hybrid DFT (HSE06) run on WRu3Al2 [P4/mmm], ε_biax = +1% in the (100) plane finished: theoretical bandgap energy = 0.0 eV
GFN1-xTB (tight binding) run on CSi9 [I-4] finished: atomic volume = 19 Å³/atom